DFT results

PBEsol on HSE06 geometries gives P on Ge's site next to a vacancy of Ge in diamond-cubic Ge in Fd-3m (at the measured lattice, charge 0, spin 1/2, about Cs symmetry) (remark: probably depends on the cell's size; sensitive to the k-mesh) an integrated spin density summed over all Ge sites of 0.99 electrons and an integrated spin density summed over all P sites of 0.01 electrons.
HSE06 on r2SCAN geometries gives an In atom (bonded to 6 O; 2.34 Å from the defect) at interstitial H (charge -1; as a hydroxyl; nearest metals In at 2.3 Å, In at 2.7 Å, In at 2.7 Å, In at 2.8 Å and In at 3.1 Å) in In2O3 in the amorphous state (remark: such values missed their lab check, which had only other elements; a learned potential made the glass; it may ionize in a larger cell; metals trap two of the electrons, and in HSE06 such forms are almost never as stable as charge +1; includes a lasting rearrangement of the glass) a ¹¹⁵In NMR quadrupolar coupling parameter C_Q of 89 MHz.
TASK gives V_O near the m-ZrO2(001)/a-SiO2 interface (site in the amorphous SiO2 film, 3.5 Å off interface 2, CN = 2 (Si)) (remark: one site in one model; a metastable level in HSE06; a nearby site is lower; a lower state of another sort isn't counted; includes a wider rearrangement of the stack; the same calculation in HSE06 missed its lab check) a trap level Et(+2/+1) above EV of monoclinic ZrO2 of 2.52 eV.
r2SCAN+rVV10//rev-vdW-DF2 predicts that the reaction Al(CH3)3F* + ZrF3* → Al(CH3)2F* + Zr(CH3)F3* on D0₂₃-structured ZrAl3(110) with Al termination (remark: the same calculation in rev-vdW-DF2 missed its lab check; the saddle is only one stage's, and another may be higher; DFT didn't follow the whole path) has an activation barrier from reactants adsorbed at infinite separation of 0.41 eV.
B2GP-PLYP-D3(BJ)//ωB97X-D3(BJ) gives the gas-phase dissociation MnCp(CO)(SMe2) → MnCp(SMe2) + CO (remark: not checked against measurements; spin-contaminated) a bond dissociation energy at 0 K of 1.23 eV.
r2SCAN gives strontium at the zirconium position (Sr_Zr) in HfZrO4 in P21 (alloy with an ordered atomic arrangement) a Q_Bader(Sr), q = +2 of 1.62 e, a Q_Bader(Sr), q = 0 of 1.59 e and a Q_Bader(Sr), q = -2 of 1.58 e.
LAK ΔSCF on r2SCAN geometries predicts that an O atom (of a hydroxyl; neighbours Ga at 1.85 Å (which has 4 O), Ga at 1.90 Å (4 O); H at 0.996 Å; 1.0 Å from the defect) at interstitial H (charge -1; as a hydroxyl; nearest metals Ga at 2.4 Å, Ga at 2.4 Å, Ga at 2.6 Å, Ga at 2.9 Å and Ga at 3.0 Å) in amorphous Ga-Zn mixed oxide with a molar Ga-to-Zn ratio of 2:1 (remark: a learned potential made the glass; metals trap two of the electrons; includes a lasting rearrangement of the glass; without the cell's charged background, about 0.2 eV higher per unit of positive charge) has an O 1s BE shift vs. mean O BE of the defect-free film of 1.72 eV.
r2SCAN+rVV10 on rescaled rev-vdW-DF2 geometries predicts that RuSi(110) (CsCl type) with mixed Ru/Si termination and subsurface interstitial O (O coverage 9.6 atoms/nm² (7 per cell), most weakly bound atom at its most stable site 2.15–4.3 Å below the surface, the rest staying adsorbed) (remark: the same calculation in rev-vdW-DF2 missed its lab check on pure metals; the layer reconstructs the surface, and other reconstructions may be lower; a whole plane shifted sideways, so it may depend on the slab's size; reference state: metastable, as a structure with another adatom moved lies lower) has an energy relative to adsorbed O of 3.33 eV.
PBEsol predicts that randomly placed Ta atoms on Ru sites in hexagonal Ru in P63/mmc (12.0 defects per 100 lattice sites) has a minimum Ta–Ta nearest-neighbor distance of 2.75 Å, a minimum interatomic distance r_min for Ta-Ru pairs of 2.55 Å and a minimum Ru–Ru nearest-neighbor distance of 2.57 Å.
B3LYP-D4/C-PCM predicts that the second intermediate in the aqueous cleavage of the Si-N bond of Si(OH)3-NHSi(OH)3 (a cluster model of silicon nitride) by water (helped by NH3) (3 further explicit waters, etchant at 1 mol/L, associative path; at this point: adduct) has a Si–N_LG distance (LG: leaving group) of 2.071 Å.
r2SCAN+rVV10 predicts that the reaction Ga-O + HBr → Ga-Br + H-O of one molecule with one Ga-O bond in InGaZnO4 in the amorphous state (for one 1.87 Å Ga–O bond chosen for a low-energy transition state, attacked Ga bonded to 5 O, leaving O bonded to 2 Ga and 1 Zn at 115° and 123° to that bond) (remark: this method missed its lab check on reaction energies; a learned potential made the glass; other bonds change too; the search is unsure in glasses with a metal; the molecule falls apart with no barrier; the attacked bond doesn't fully break; includes a lasting rearrangement of the glass) has an overall reaction energy from the free gas molecule and guest-free glass to the product (negative if downhill) of -0.39 eV.
r2SCAN+rVV10 predicts that a surface O atom (bonded to 2 Ti, and to Ti of the adsorbate; level with the adsorbate-free surface's top heavy atom; one of 2 alike) beside the adsorbed product of the step TiCl4 → TiCl3* + Cl* on clean rutile TiO2(110) (surface coverage 0.87 nm⁻²) (remark: the product may have lower forms) has an O-Ti bond length (min) of 1.99 Å, a largest bonded O–Ti distance of 2.04 Å and an interatomic distance of the O-Ti bond (substrate to adsorbate) of 1.89 Å.